Calculated properties

| compound | space group | case | method | remark | result | expt. |
|---|---|---|---|---|---|---|
| Ga₃Al₂AsP₃Sb | C2 | - | MACE-MPA-0+D3(BJ) (machine-learned potential) | - | G_Hill 37.35 GPa; Hill-averaged Young's modulus 97.23 GPa; highest phonon frequency at q = 0 for the cell used in the calculation 425.3 cm^-1; mixing energy relative to Ga₃Al₂P₄Sb and Ga₃Al₂As₄Sb in the Imm2 structure 2.172 meV per atom; Poisson's ratio ν_H in the Hill approximation 0.302; calculated Vickers hardness (empirical relation) 5.640 GPa | - |
| cesium silver gold selenide CsAgAu₂Se₂ | C2/m | neutral Au vacancy, 36-atom cell | HSE06 | - | computed E_gap (HOMO-LUMO) 0.000 eV | - |
| In₂Al₅P₅As₂ | R3m | - | HSE06 | - | computed largest spacing between adjacent energy levels near the Fermi level 1.771 eV; computed E_gap (HOMO-LUMO) 1.771 eV | - |
| scandium indium selenide ScInSe₂ | R3m | - | HSE06 | - | computed electronic band gap 0.5 eV | - |
| AgAl | P4/nmm | (100) surface, 7.1 Å film | HSE06 | doubtful | electron work function 4.0 eV | - |
| LiTbSe2 | R-3m | - | PET-OMat-S (machine-learned potential) | - | volume per atom 23 Å³ per atom | - |
| vanadium gold aluminum carbide V₄AuAlC₂ | P6̄m2 | (112̄0) surface plane, 5.8 Å film | r²SCAN | - | average DOS within approximately ±0.2 eV of the Fermi level 0.696 states/eV per atom | - |
| scandium gallium aluminum phosphide ScGaAlP₃ | C222 | - | TASK | - | conduction-band effective mass 0.57 m_e | - |
| Hg₃S₂Se (010) surface | Cmc2₁ | 3.6 Å film | PBEsol | - | conduction band minimum below the vacuum level 4.4 eV | - |
| SrCl4 | P-1 | (100) surface, 15.3 Å film | PBEsol | - | specific surface energy 0.2 J/m² | - |
| MnSnSe4 | P2/m | sheet, 1 layer | r²SCAN | doubtful | electron work function 5.9 eV | - |
| Pd3Au3Cu2 | Immm | - | EAM (force field) | without LO-TO splitting | highest-frequency Γ mode without LO–TO splitting 199 cm^-1 | - |
| intermetallic MnNi₂Al₃ | - | (110) thin film, about 8 Å thick, with Zn for the outermost Al | r²SCAN | doubtful | electron spin polarization in an energy window around E_F -34.01 % | - |
| Zr₂N₂Te (112̄0) surface | P6₃/mmc | 7.3 Å film | r²SCAN | - | computed electronic band gap 1.0 eV | - |
| stannite-type copper zinc germanium selenide | - | vanadium dopant on a Cu site, 1 in 8 | r²SCAN | doubtful: the moment doesn't fit the electron count, so bands are partly filled on this k-mesh | net spin magnetic moment per cell 3.4 Bohr magnetons; maximum spin magnetic moment on a single atom 2.424 Bohr magnetons | - |
| yttrium scandium oxide Y₂Sc₆O | Fm3̄m | B dopant on an O site, 1 in 4 | PBEsol | - | average DOS within approximately ±0.4 eV of the Fermi level 1.438 states/eV per atom | - |
| intermetallic KGa₃ | F222 | Ge dopant on a Ga site (6-fold site), 1 in 18 | PET-OMAD-S (machine-learned potential) | - | substitutional energy 0.3 eV | - |
| barium strontium tin sulfide Ba₂Sr₂SnS₅ | Cm | - | TASK | - | photon energy at which the absorption coefficient reaches 10 μm⁻¹ 2.366 eV; refractive index n (λ = 589 nm) 2.543; refractive index n (λ = 193 nm) 1.798; extinction coefficient k at 193 nm 0.847 | - |
| lithium scandium rhodium antimonide LiScRhSb | F4̄3m | neutral Sb vacancy, 64-atom cell | N12-SX | doubtful | net spin magnetic moment per cell 5 Bohr magnetons | - |
| WSi3O8 | C222 | - | SOGGA11 | - | computed electronic band gap 0.0 eV | - |
| TiNb2WCo2 | I4mm | - | PBEsol | - | average DOS within approximately ±0.4 eV of the Fermi level 1.094 states/eV per atom; highest phonon frequency at q = 0 for the cell used in the calculation 277.4 cm^-1 | - |
| cadmium oxide (0001) surface | P6₃/mmc | 11.8 Å film | HSE06 | - | specific surface energy 0.5 J/m² | CdO (Fm-3m): mean surface energy = 0.5 J/m² (rough surface enthalpy from heat of dissolution of powder, heat of solution calorimetry) |
| palladium nickel boride PdNi₃B₂ | Fmm2 | (110) surface plane, 7.5 Å film | r²SCAN | - | average nearest-neighbour interatomic distance 2.010 Å; slab thickness d between the centres of the outermost atoms 6.311 Å; separation of the closest pair of atoms 1.860 Å | - |
| intermetallic Zr₅Al₂Sn | Fmmm | Ti dopant on a Zr site (14-fold site), 1 in 20 | PET-OMAD-S (machine-learned potential) | - | substitutional energy 0.3 eV | - |
| tantalum pentoxide | Cmmm | Sc dopant on a Ta site, 1 in 12 | r2SCANh | doubtful: the moment doesn't fit the electron count, so bands are partly filled on this k-mesh | computed largest spacing between adjacent energy levels near the Fermi level 2.560 eV; computed E_gap (HOMO-LUMO) 0.000 eV; net spin magnetic moment per cell 1.25 Bohr magnetons; maximum spin magnetic moment on a single atom 0.519 Bohr magnetons | undoped Ta2O5 (phase not stated): band gap = 4.2 eV (300 K) |
| calcium orthostannate | Pbam | Nb dopant on a Sn site, 1 in 4 | LAK | - | net spin magnetic moment per cell 1 Bohr magnetons; maximum spin magnetic moment on a single atom 0.813 Bohr magnetons | - |
| Mo₃VS₆Se₂ | Cm | - | OFR2 | - | average DOS within approximately ±0.4 eV of the Fermi level 0.339 states/eV per atom | - |
| HgPH₃ | P2₁/m | two-dimensional crystal, 2 layers | HSE06 | - | spectral absorptance of the suspended film at a wavelength of 589 nm 0.000 %; spectral absorptance of the suspended film at a wavelength of 193 nm 10.72 % | - |
| manganese tin germanide Mn₃SnGe₂ | P6/mmm | Si dopant on a Ge site, 1 in 12 | PBEsol+DMFT | - | largest lasting magnetic moment of any d shell in the paramagnetic regime 2.023 Bohr magnetons; maximum short-time (τ = 0) d-shell moment 2.658 Bohr magnetons | - |
| In₃GaAs₂Sb₂ | Amm2 | Cd dopant on an In site (site 2 of 2), 1 in 12 | r²SCAN | - | substitutional energy 0.8 eV | - |
| Ga₅P₂As₂Sb | Cm | - | PBEsol | - | conduction-band effective mass 0.05 m_e | - |
| magnesium gallium aluminum oxide MgGaAlO₄ | C2/m | - | HISS | - | computed largest spacing between adjacent energy levels near the Fermi level 6.823 eV; computed E_gap (HOMO-LUMO) 6.823 eV | - |